Computed values

| formula | symmetry | system | functional | remark | result |
|---|---|---|---|---|---|
| amorphous HfO2 on amorphous In2O3 | - | O atom (bonded to 4 In at 2.09 to 2.30 Å; 3.8 Å from the defect's centre; 4.8 Å into the amorphous In2O3 from the interface) at an O vacancy (charge +2; 2.6 Å into the amorphous In2O3 from the interface) in a stack | r²SCAN ΔSCF on HSE06 geometries | atoms' shifts narrowly missed their lab check; one small model of the interface; includes a wider rearrangement of the stack | change in the same atom's O 1s binding energy on introducing the defect 0.95 eV |
| WO₃ | P2₁/c | substitutional Be impurity at the W site | DD-RSH-CAM | this charge state isn't settled | nearest-neighbour Be–O distance, charge state +2 1.51 Å; Δr(Be) from the lattice site, q = +2 1.21 Å; nearest-neighbour Be–O distance, charge state +1 1.56 Å; Δr(Be) from the lattice site, q = +1 0.98 Å; nearest-neighbour Be–O distance, charge state -1 1.56 Å; Δr(Be) from the lattice site, q = -1 0.79 Å |
| amorphous ternary oxide containing indium and gallium in a mole ratio of 1 to 2 | - | Ga atom (neighbours O at 1.81, 1.84, 1.86 and 1.90 Å; nearest metal In at 2.93 Å; 1.99 Å from the defect) at an O vacancy (charge +2; the missing O was bonded to 1 In and 2 Ga; nearest metals Ga at 1.7 Å, Ga at 2.0 Å, In at 2.5 Å, Ga at 3.0 Å and Ga at 3.0 Å) | r²SCAN | such values missed their lab check; a learned potential made the glass | ⁷¹Ga C_Q -14.1 MHz; asymmetry parameter η of the electric field gradient tensor 0.62 |
| polar orthorhombic (Pca21) Hf0.5Zr0.5O2 with Zn on 3.12% of the cation sites and compensating vacancies on 1.56% of the O sites | - | (001) film at -2% biaxial strain, one quasi-random Zr16Hf15ZnO63 cell, uniform polarization reversal with oxygen crossing the cation planes, through Pbcm | r²SCAN+rVV10 | - | V‡ per cation site 32.42 Å^3; calculated band gap E_g (at the transition state) 3.83 eV |
| beta-Si₃N₄ | P6₃/m | Hf–C defect pair (Hf_Si–C_Si), charge +1, spin 1/2, about C1 symmetry, nucleus: N with 2 Si at 1.73 Å, with the most spin | PBEsol on HSE06 geometries | - | a_iso(¹⁴N) 17.1 MHz; ¹⁴N anisotropic hyperfine constant b (A∥ = a + 2b) 30.0 MHz; ¹⁴N quadrupole coupling constant e²qQ/h 3.97 MHz; Voronoi spin population of the atom 0.630 electrons |
| LaF3(0001) | - | ligand transfer F* + BF2Cl → Cl* + BF3, which hands Cl to a top La atom (originally bonded to 9 F), 1.33 nm² cell | rev-vdW-DF2//r²SCAN+rVV10 | r2SCAN+rVV10 missed its lab check on barriers; a higher saddle may lie on the way; a lower path may exist; a more strongly bound state lies off this path | largest cumulative energy rise from any state to a later one on the reaction and desorption pathway 0.41 eV |
| zinc-blende GaAs | F-43m | Mn on Ga's site, charge 0, spin 2, about C3v symmetry, nucleus: As with 3 Ga at 2.43 to 2.44 Å and 1 Mn at 2.52 Å, 2.52 Å from the atom with the most spin | HSE06 | rough, as it's sensitive to the k-mesh; the isotropic part lacks core polarization; in a test radical the isotropic part was over 25% off the all-electron value | A_iso(⁷⁵As) 0.13 MHz; ⁷⁵As anisotropic HFCC (A∥ − A_iso)/2 -13.4 MHz |
| the second intermediate in the aqueous cleavage of the Si-N bond of SiF3-NHSiH3 (a cluster model of silicon nitride) by H3PO4 | - | 1 further explicit water, etchant at 1 mol/L, associative path; at this point: adduct | B3LYP-D4/C-PCM | - | Si-N bond distance (bond to the leaving group) 1.938 Å; silicon–oxygen distance in the new bond 1.668 Å; angle θ between the newly formed bond and the bond to the leaving group (LG) 87 deg |